Simulation summary

Q: What does HSE06 on r2SCAN geometries give for an In atom (bonded to 5 O; 3.70 Å from the defect) at an O vacancy (charge 0; the missing O was bonded to 1 In, 1 Ga and 1 Zn; nearest metals Zn at 1.6 Å, Ga at 1.6 Å, In at 2.2 Å, Ga at 3.2 Å and Ga at 3.7 Å) in amorphous In-Ga-Zn-O (In:Ga:Zn = 3:2:1) (remark: such values missed their lab check, which had only other elements; a learned potential made the glass)?
A: The ¹¹⁵In NMR quadrupolar coupling parameter C_Q is -120 MHz.

Task: estimate the hybrid DFT (HSE06) result for carbon at the oxygen position in hexagonal La2O3 (space group P-3m1) (total magnetic moment 2 μB for q = +2 and 1 μB for q = +1) (remark: one charge is never the lowest (negative U)).
Answer: configuration coordinate displacement ΔQ for the +2/+1 transition 3.41 amu^½ Å and max. atomic displacement, +2/+1 0.28 Å